DFT results

a ferroelectric Pca2_1 Hf0.5Zr0.5O2(001) film sandwiched between W(110) electrodes under short-circuit conditions (8 cation planes thick, ordered alloy, bcc W strained to fit the film, single domain, polarization counted from cubic fluorite, with Sn in place of all the outermost cations at its top interface, polarized toward the top interface, planes counted from the interface that the polarization points away from) was studied in r2SCAN+rVV10 (remark: not checked against measurements; an interface reacted), where its LDOS at EF (cation plane 7) equals 0.017 per eV per cation and its LDOS at EF (cation plane 8) equals 0.14 per eV per cation.
a short-circuited Ag(111)/wurtzite ZnO(0001)/Ag(111) capacitor (8 cation layers thick, fcc Ag strained to match the film, abrupt interfaces, single domain, layers numbered along the polarization direction) was studied in r2SCAN+rVV10 (remark: not checked against measurements), where its LDOS at EF (cation plane 7) equals 0.0068 per eV per cation and its LDOS at EF (cation plane 8) equals 0.057 per eV per cation.
a shorted capacitor of polar (Pca21) HfO2 (001) between Zr-ended ZrB2(0001) electrodes (8 cation planes thick, AlB2-type ZrB2 strained to fit the film, abrupt single-domain model, polarization counted from cubic fluorite, planes counted from the interface that the polarization points away from) was studied in r2SCAN+rVV10 (remark: not checked against measurements), where its LDOS at EF (cation plane 7) equals 0.032 per eV per cation and its LDOS at EF (cation plane 8) equals 0.23 per eV per cation.
Within r2SCAN+rVV10, a tetragonal-phase (P4mm) PbTiO3 (001) capacitor with a SrO-ended SrRuO3(001) lower electrode and an Ag(001) upper electrode, shorted (17 cation planes thick, ending in TiO2, cubic perovskite SrRuO3 and fcc Ag strained to fit the film, abrupt single-domain model, polarized away from the top interface, reached by spontaneous reversal from the opposite polarity, planes counted from the interface that the polarization points away from) (remark: not checked against measurements; the top electrode is strained by up to 5.0%) is found to have a LDOS at EF (cation plane 7) of 5.5e-06 per eV per cation, a LDOS at EF (cation plane 8) of 6.8e-06 per eV per cation, a LDOS at EF (cation plane 9) of 1.3e-05 per eV per cation, a LDOS at EF (cation plane 10) of 5.8e-05 per eV per cation, a LDOS at EF (cation plane 11) of 0.0012 per eV per cation and a LDOS at EF (cation plane 12) of 0.00054 per eV per cation.